First-principles data

| Formula | Symmetry | Method | DOS within ~0.4 eV of EF [states/eV per atom] |
|---|---|---|---|
| monoclinic Co7NiTi4 | P2/m | DFT-r2SCAN | 1.307 |